First-principles data

PET-OMat-S (machine-learned potential) run on hexagonal Co10TiCa (space group P6/mmm) (remark: without LO-TO splitting) finished: highest-frequency Γ mode without LO–TO splitting = 342 cm-1